Calculated properties

r2SCAN, of the electrons alone, at long wavelengths predicts that tetragonal LiMgBN₂ (I4̄m2) has an index of refraction (n) of 1.731 and a n_max − n_min of 0.226.